DFT results

monoclinic ZnBe4Se5 (P21, monoclinic) / r2SCAN+rVV10 / mass per unit volume: 4.57 g/cm^3 / E_compound − E_competing phases: 11 meV atom⁻¹ / crystal binding energy relative to isolated atoms: 3.98 eV/atom
2H-vanadium diselenide (P63/mmc, hexagonal) / r2SCAN+D4 / mass per unit volume: 5.58 g/cm^3
cubic FeCo (Fd-3m, cubic) / r²SCAN / mass per unit volume: 8.40 g/cm^3 / E_compound − E_competing phases: 120 meV atom⁻¹ / crystal binding energy relative to isolated atoms: 4.79 eV/atom / DOS at the Fermi level: 0.64 per eV per atom; vs experiment: FeCo (wairauite, Pm-3m): density = 8.2 g/cm³
tetragonal Zn4PSeSBr (I-4, tetragonal) / r²SCAN / mass per unit volume: 4.53 g/cm^3 / E_compound − E_competing phases: 10 meV atom⁻¹ / crystal binding energy relative to isolated atoms: 2.74 eV/atom
triclinic Mo7Si15BAsO48 (P1, triclinic) / r2SCAN+U / mass per unit volume: 3.75 g/cm^3 / E_compound − E_competing phases: 98 meV atom⁻¹
orthorhombic potassium metagallate (KGaO2) (Pbca, orthorhombic) / r²SCAN / mass per unit volume: 3.89 g/cm^3 / E_compound − E_competing phases: -128 meV atom⁻¹ / crystal binding energy relative to isolated atoms: 4.39 eV/atom; vs experiment: density = 3.78 g/cm³
YGeBO5 (C2/c) / r²SCAN / mass per unit volume: 5.40 g/cm^3 / E_compound − E_competing phases: 71 meV atom⁻¹ / crystal binding energy relative to isolated atoms: 6.27 eV/atom
monoclinic Mg6ScHf5N12 (P2/m, monoclinic) / r²SCAN / mass per unit volume: 7.77 g/cm^3 / E_compound − E_competing phases: 44 meV atom⁻¹ / crystal binding energy relative to isolated atoms: 5.94 eV/atom / DOS at the Fermi level: 0.20 per eV per atom
tetragonal KBa4GeSe4 (P-42m, tetragonal) / r²SCAN / mass per unit volume: 4.47 g/cm^3 / E_compound − E_competing phases: 47 meV atom⁻¹ / crystal binding energy relative to isolated atoms: 4.22 eV/atom
monoclinic gadolinium borate (GdBO3) (C2/c, monoclinic) / r²SCAN / mass per unit volume: 6.34 g/cm^3 / E_compound − E_competing phases: -76 meV atom⁻¹ / crystal binding energy relative to isolated atoms: 7.06 eV/atom
cubic Ba4Cu3O6Se (Im-3m, cubic) / r2SCAN+U / mass per unit volume: 6.26 g/cm^3
monoclinic Sr2CoRuO6 (C2, monoclinic) / r²SCAN / mass per unit volume: 5.97 g/cm^3 / crystal binding energy relative to isolated atoms: 5.23 eV/atom